Calculated properties

According to DFT (r2SCAN), BaPt2ZnAl (#119) has a magnitude of e²qQ/h at the Zn site of 6.25 MHz, a highest NQR transition frequency for Zn of 1.88 MHz, an electric field gradient (EFG) Vzz at aluminum nuclei of -0.63 ×10²¹ V/m², an asymmetry parameter of the electric field gradient at Al of 0.00, a magnitude of e²qQ/h at the Al site of 2.24 MHz and a highest NQR transition frequency for Al of 0.671 MHz. According to DFT (r2SCAN), Sc3Pd2Ag3 (#189) has a magnitude of e²qQ/h at the Pd site of 157 MHz, a highest NQR transition frequency for Pd of 47.0 MHz, an electric field gradient (EFG) Vzz at silver nuclei of 9.78 ×10²¹ V/m² and an asymmetry parameter of the electric field gradient at Ag of 0.10. According to DFT (r2SCAN), CaAlF5 (#14) has a magnitude of e²qQ/h at the Al site of 8.32 MHz and a highest NQR transition frequency for Al of 2.49 MHz. At the DFT (r2SCAN) level, NiZn4 (#87) shows a magnitude of e²qQ/h at the Zn site of 8.27 MHz and a highest NQR transition frequency for Zn of 2.24 MHz. According to r²SCAN+rVV10, CsPbScI6 (#149) has a magnitude of e²qQ/h at the I site of 328 MHz and a highest NQR transition frequency for I of 94.7 MHz. At the DFT (r2SCAN) level, Ca4PdGa (#15) shows a magnitude of e²qQ/h at the Ga site of 27.4 MHz and a highest NQR transition frequency for Ga of 13.7 MHz. At the r²SCAN+rVV10 level, TaOI2Br (#12) shows a magnitude of e²qQ/h at the O site of 0.390 MHz, a highest NQR transition frequency for O of 0.111 MHz, an electric field gradient (EFG) Vzz at bromine nuclei of 17.7 ×10²¹ V/m², an asymmetry parameter of the electric field gradient at Br of 0.83, a magnitude of e²qQ/h at the Br site of 132 MHz and a highest NQR transition frequency for Br of 73.2 MHz. According to DFT (r2SCAN), MgCo2Ga3 (#63) has a magnitude of e²qQ/h at the Co site of 28.1 MHz and a highest NQR transition frequency for Co of 5.93 MHz.